Ti$_2$AlN (#166) was studied in r²SCAN, where its formation energy equals -1.22 eV/atom.
N$_{Se}$ in ordered ZnTe$_{0.5}$Se$_{0.5}$ (#115) (growth conditions most conducive to defect formation) was studied in r2SCAN+rVV10 with HSE06 band edges, where its formation energy with Fermi level in mid gap equals 1.61 eV.
A (001)-oriented surface of ZrCr$_2$ (#63) (terminated by 3 Cr, with Zr beneath) was studied in r²SCAN, where its work function equals 4.29 eV.
Within r²SCAN, neutral V$_{Rh}$ in RhIn$_3$ (#136) (Rh-rich limit) is found to have a unrelaxed formation energy of 2.18 eV and a change of net moment of 0.0 μB.
V$_{Cu}$ in BaCu$_2$SnS$_4$ (#152) was studied in DD-RSH-CAM, where its transition level above valence band (0/-1) equals 0.77 eV and its transition level below conduction band (0/-1) equals 1.44 eV.
V$_{F}$ in SnF$_4$ (#139) (Wyckoff 4e, x = 0, y = 0, z = 0.25) was studied in r2SCAN+rVV10 with HSE06 band edges, where its zero phonon line (hole capture at charge 0) equals 4.39 eV, its relaxation energy (hole capture at charge 0) equals 1.44 eV, its mean phonon energy (hole capture at charge 0) equals 64 meV, its lower bound on the Huang Rhys factor (hole capture at charge 0) equals 22.6, its classical barrier to nonradiative capture (hole capture at charge 0) equals 1.51 eV and its emission peak if radiative (hole capture at charge 0) equals 2.95 eV.
Within r2SCAN with HSE06 band edges, interstitial Cu in α-TeO2 (P41212) is found to have a zero phonon line (hole capture at charge -1) of 2.52 eV, a relaxation energy (hole capture at charge -1) of 0.49 eV, a mean phonon energy (hole capture at charge -1) of 55 meV, a lower bound on the Huang Rhys factor (hole capture at charge -1) of 9.1, a classical barrier to nonradiative capture (hole capture at charge -1) of 2.07 eV and an emission width at 300 K (hole capture at charge -1) of 0.44 eV.
Within r²SCAN, a (131)-oriented surface of Sc$_6$PTe$_3$Se$_2$ (#12) (Sc-terminated, with Sc$_4$PTe$_3$Se$_2$ beneath) is found to have a work function of 3.25 eV.
As on N's site next to F on N's site in wurtzite GaN (P63mc) was studied in r²SCAN, where its transition level above valence band (+2/0) equals 1.63 eV.
N$_{O}$–Si$_{Y}$ in cubic Y$_2$O$_3$ was studied in HSE06, where its metastable transition level above valence band (0/-1) equals 5.13 eV, its metastable transition level below conduction band (0/-1) equals 0.53 eV, its metastable transition level above valence band (-1/-2) equals 4.61 eV and its metastable transition level below conduction band (-1/-2) equals 1.05 eV.
Within r2SCAN with HSE06 band edges, In$_{Ag}$ in Ag$_2$InGaO$_4$ (#164) (remark: further charges may be stable) is found to have a zero phonon line (hole capture at charge +1) of 0.90 eV, a relaxation energy (hole capture at charge +1) of 0.37 eV, a mean phonon energy (hole capture at charge +1) of 56 meV, a lower bound on the Huang Rhys factor (hole capture at charge +1) of 6.7, a classical barrier to nonradiative capture (hole capture at charge +1) of 0.19 eV and an emission peak if radiative (hole capture at charge +1) of 0.53 eV.
Within r²SCAN, a (011)-oriented surface of Ag$_2$GeO$_3$ (#19) (Ag-terminated, with half a layer of Ag and O beneath) is found to have an outer atoms move out from slab middle (Ag) of -0.61 Å.
A (20$\bar{1}$)-oriented surface of TiNb$_5$C$_5$ (#12) (TiNb$_2$C$_3$-terminated, with Nb$_3$C$_2$ beneath and, on the other side, Nb$_3$C$_2$-terminated, with TiNb$_2$C$_3$ beneath) was studied in r²SCAN, where its mean surface energy equals 1.93 J/m² and its mean tensile surface stress averaged over directions equals 3.5 N/m.
Within r2SCAN with HSE06 band edges, Li on Zn's site in ZnAl2GeN4 (I-42m) (remark: further charges may be stable) is found to have a zero phonon line (electron capture at charge 0) of 3.28 eV, a relaxation energy (electron capture at charge 0) of 0.76 eV, a mean phonon energy (electron capture at charge 0) of 67 meV, a lower bound on the Huang Rhys factor (electron capture at charge 0) of 11.3, a classical barrier to nonradiative capture (electron capture at charge 0) of 2.11 eV and an emission peak if radiative (electron capture at charge 0) of 2.53 eV.
Ge$_{Si}$–Ge$_{Si}$ in quartz (SiO$_2$) (#154) was studied in r²SCAN, where its binding energy (positive if they attract) (Ge_Si(0) + Ge_Si(0) → Ge_Si–Ge_Si(0)) equals 0.02 eV.
Within r2SCAN with HSE06 band edges, N on O's site in CaY2ZrO6 (R3) (site 9b at 0.01 0.37 0.78) is found to have a transition level above valence band (+3/+2) of 1.32 eV, a transition level below conduction band (+3/+2) of 4.91 eV, a transition level above valence band (0/-1) of 2.33 eV and a transition level below conduction band (0/-1) of 3.90 eV.